Q: What does HSE06 with spin–orbit coupling give for mobile holes (h⁺) in tetragonal Al$_{5}$AgSe$_{8}$ [P$\bar{4}$2m]?
A: The Seebeck coefficient at 900 K and a carrier concentration of 1e+18 cm⁻³ is 725 μV/K, the Seebeck coefficient at 900 K and a carrier concentration of 1e+19 cm⁻³ is 527 μV/K, the Seebeck coefficient at 900 K and a carrier concentration of 1e+20 cm⁻³ is 329 μV/K and the Seebeck coefficient at 900 K and a carrier concentration of 1e+21 cm⁻³ is 135 μV/K.

Q: What does r2SCAN+rVV10 give for BaCa3Se4 [P63/mmc]?
A: The constant-volume specific heat capacity at 298 K is 0.334 J g⁻¹ K⁻¹.

Q: What does HSE06 with spin–orbit coupling give for mobile holes (h⁺) in monoclinic ordered Hf$_{0.5}$Zr$_{0.5}$Se$_{0.5}$S$_{2.5}$ [Pm]?
A: The Seebeck coefficient at 300 K and a carrier concentration of 1e+18 cm⁻³ is 576 μV/K, the Seebeck coefficient at 300 K and a carrier concentration of 1e+19 cm⁻³ is 379 μV/K, the Seebeck coefficient at 300 K and a carrier concentration of 1e+20 cm⁻³ is 194 μV/K and the Seebeck coefficient at 300 K and a carrier concentration of 1e+21 cm⁻³ is 47 μV/K.

Task: estimate the r2SCAN with spin–orbit coupling result for electrons in RbSn2(PO4)3 [R-3].
Answer: Seebeck coefficient at 300 K and a carrier concentration of 1e+18 cm⁻³ -410 μV/K, Seebeck coefficient at 300 K and a carrier concentration of 1e+19 cm⁻³ -219 μV/K and Seebeck coefficient at 300 K and a carrier concentration of 1e+20 cm⁻³ -72 μV/K